{"formula": "dimer-reconstructed Si(100)-(2×1) surface with each dimer atom capped by one Cl", "case": "etch step (*Si)2(*SiCl)Si• + F2(g) → (*Si)2(*SiCl)SiF + F(g) (the dangling bond taking F from F2), surface unit cell of 1.18 nm²", "xc": "r²SCAN+rVV10", "remark": "this method missed its lab check on barriers; no saddle was found; semilocal DFT tends to lower or remove radicals' barriers", "activation barrier (from the start of the path) [eV]": 0.00}
{"formula": "hydroxylated monoclinic HfO2(-111), with 2.3 terminal OH and 2.3 bridging OH per nm²", "case": "reaction O-MoCl4* + H2O → O-MoCl3(OH)* + HCl (co-reactant's ligand exchange; following O-H* + MoCl5 → O-MoCl4* + HCl; the grafted Mo is bonded to two O of the surface), 1.31 nm² cell", "xc": "RPBE//r²SCAN+rVV10", "remark": "r2SCAN+rVV10 missed its lab check on barriers; a higher saddle may lie on the way; the barrier may be largely the molecule's release from another site", "activation barrier (from the adsorbed state) [eV]": 1.82, "transition-state energy (relative to the separated reactants) [eV]": 0.98, "reverse barrier (from the adsorbed products) [eV]": 0.67}
{"formula": "Si-H/NH-terminated β-Si3N4(0001) (6.0 and 6.0 nm⁻², respectively)", "case": "reaction N-H* + SiMe3(NMe2) → N-SiMe3* + HNMe2 (SiMe3(NMe2) = (dimethylamino)trimethylsilane), 1.50 nm² surface unit cell", "xc": "optB88-vdW//r²SCAN+rVV10", "remark": "r2SCAN+rVV10 missed its lab check on barriers", "activation barrier (from the adsorbed state) [eV]": 2.11, "transition-state energy (relative to the separated reactants) [eV]": 1.39}
{"formula": "OH-terminated α-cristobalite SiO2(101), 4.9 single SiOH/nm²", "case": "reaction O-SiH2I* + NH3 → O-SiH2(NH2)* + HI (co-reactant's ligand exchange; following O-H* + SiH2I2 → O-SiH2I* + HI; the grafted Si is bonded to one O of the surface), surface cell area 1.63 nm²", "xc": "RPBE//r²SCAN+rVV10", "remark": "r2SCAN+rVV10 missed its lab check on barriers; a lower path may exist; the saddle covers only part of the step", "activation barrier (from the adsorbed state) [eV]": 0.72, "transition-state energy (relative to the separated reactants) [eV]": 0.39, "reverse barrier (from an intermediate) [eV]": 0.63, "overall barrier (largest rise from any state to a later one, desorption included) [eV]": 0.72}
{"formula": "Pt (111) surface, no adsorbates", "case": "etch step HBr(g) → Br (on 3 Pt) + H (on 1 Pt) (HBr breaking its H-Br bond), surface unit cell of 1.07 nm²", "xc": "r²SCAN+rVV10", "remark": "not checked against measurements; no saddle was found", "activation barrier (from the start of the path) [eV]": 0.00}
{"formula": "AlN(10-10), with one NH2 on each top Al and one H on each top N", "case": "reaction N-H* + Hf(NEtMe)4 → N-Hf(NEtMe)3* + HNEtMe (first ligand exchange), 0.93 nm² cell", "xc": "rev-vdW-DF2//r²SCAN+rVV10", "remark": "r2SCAN+rVV10 missed its lab check on barriers; crowded by its periodic images", "activation barrier (from the adsorbed state) [eV]": 0.80, "transition-state energy (relative to the separated reactants) [eV]": -0.17, "reverse barrier (from the adsorbed products) [eV]": 0.39, "overall barrier (largest rise from any state to a later one, desorption included) [eV]": 0.80}
{"formula": "H-covered (0001) face of 4H-SiC", "case": "reaction SiH2Cl2(g) + H* → SiH2Cl* + HCl(g) (exchange with a surface group; the two bonds swap partners) at a surface Si atom, surface cell area 0.98 nm²", "xc": "r²SCAN+rVV10", "remark": "not checked against measurements", "activation barrier (from the adsorbed state) [eV]": 3.01, "transition-state energy (relative to the separated reactants) [eV]": 2.81, "reverse barrier (from the adsorbed products) [eV]": 1.88, "overall barrier (largest rise from any state to a later one, desorption included) [eV]": 3.01}
{"formula": "clean Si(001)-(2×1) with one Sn substituted at the closest like top-layer site that is not bonded to the reaction site", "case": "reaction PH3(g) → PH2* + H* (dissociative adsorption) at the two atoms of one dimer (bare Si and bare Si), surface cell area 2.36 nm²", "xc": "rev-vdW-DF2//r²SCAN+rVV10", "remark": "r2SCAN+rVV10 missed its lab check on barriers; the adsorbed state is at another site", "activation barrier (from the adsorbed state) [eV]": 0.85}
{"formula": "Nb(110) with its terrace covered by 0.8 Cl per nm²", "case": "etch step *NbCl + *Cl → NbCl2(g) (the Nb is an adatom, and takes Cl from the terrace), surface unit cell of 1.23 nm²", "xc": "RPBE//r²SCAN+rVV10", "remark": "not checked against measurements; its electronic state is in doubt", "activation barrier [eV]": 0.38, "reverse barrier (from the adsorbed products) [eV]": 0.32}
{"formula": "bare CoSi2(111) with Si-Co-Si trilayer termination", "case": "etch step SF6(g) → 3 F (each on 1 Si) + SF3 (near the surface, with no covalent bond to it), where the SF3 is held as a cation (SF6 breaking its S-F bond), surface unit cell of 1.10 nm²", "xc": "r²SCAN+rVV10", "remark": "not checked against measurements", "activation barrier (from the adsorbed state) [eV]": 0.62, "transition-state energy (relative to the separated reactants) [eV]": 0.42, "reverse barrier [eV]": 4.88, "overall barrier (largest rise from any state to a later one) [eV]": 0.62}
{"formula": "clean TiN(100) surface", "case": "reaction triazole → C2H2N3* + H* (by N-H scission, on the surface's metal atoms; triazole = 1,2,4-triazole), 1.16 nm² surface unit cell", "xc": "optB88-vdW//r²SCAN+rVV10", "remark": "r2SCAN+rVV10 missed its lab check on barriers", "activation barrier (from the adsorbed state) [eV]": 1.02, "transition-state energy (relative to the separated reactants) [eV]": -0.09}
{"formula": "amorphous Al2O3 with 7.2 OH per nm², carrying the product of MoCl5 → MoCl4* + Cl* (with one of the surface's O pulled off it and onto the Mo in the product's settled form, so that the unit has no bond to the surface)", "case": "reaction MoOCl4* + H2 → MoHCl4(OH)*, 1.11 nm² surface unit cell", "xc": "rev-vdW-DF2//r²SCAN+rVV10", "remark": "not checked against measurements; one patch of a glass that a learned potential made; the precursor's own reaction is doubtful; the slab has a lower form", "activation barrier (from the adsorbed state) [eV]": 1.94, "transition-state energy (relative to the separated reactants) [eV]": 1.88, "reaction energy (from the separated reactants to the adsorbed products, with the surface annealed) [eV]": 0.97}
{"formula": "α-AlF3(01-12) with an added AlF3 monomer", "case": "ligand transfer F* + SiBr4 → Br* + SiFBr3, which hands Br to the added Al atom (originally bonded to 5 F), surface unit cell of 1.92 nm²", "xc": "HSE06-D3(BJ)//r²SCAN+rVV10", "remark": "r2SCAN+rVV10 missed its lab check on barriers; a higher saddle may lie on the way; a lower path may exist; the barrier may be largely the molecule's release from another site", "activation barrier (from the adsorbed state) [eV]": 1.41, "transition-state energy (relative to the separated reactants) [eV]": 0.65, "reverse barrier (from the adsorbed products) [eV]": 1.12, "overall barrier (largest rise from any state to a later one, desorption included) [eV]": 1.41}
{"formula": "otherwise H-covered Ge(110)", "case": "reaction SiH2Cl* → SiH* + HCl(g) (elimination from an adsorbed fragment; the group's Cl leaves with one of its own H atoms) at two bonded surface atoms (Ge-SiH2Cl and Ge-H), 1.36 nm² cell", "xc": "r²SCAN+rVV10", "remark": "not checked against measurements", "activation barrier [eV]": 2.62, "reverse barrier (from the adsorbed products) [eV]": 0.11, "overall barrier (largest rise from any state to a later one, desorption included) [eV]": 2.82}
{"formula": "bare W(110) slab", "case": "reaction Hf(OiPr)4 → Hf(OiPr)3* + OiPr* (Hf(OiPr)4 = tetraisopropoxohafnium), 1.48 nm² surface unit cell", "xc": "RPBE//r²SCAN+rVV10", "remark": "r2SCAN+rVV10 missed its lab check on barriers; a lower path may exist", "activation barrier (from the adsorbed state) [eV]": 0.33, "transition-state energy (relative to the separated reactants) [eV]": 0.32}
{"formula": "bare Pnma-NiSi(010) (b < a, c)", "case": "reaction SiMe3(NMe2) → SiMe3* + NMe2* (SiMe3(NMe2) = (dimethylamino)trimethylsilane), 1.13 nm² surface unit cell", "xc": "optB88-vdW//r²SCAN+rVV10", "remark": "r2SCAN+rVV10 missed its lab check on barriers; the slab has a lower form", "activation barrier (from the adsorbed state) [eV]": 1.03, "transition-state energy (relative to the separated reactants) [eV]": -0.31}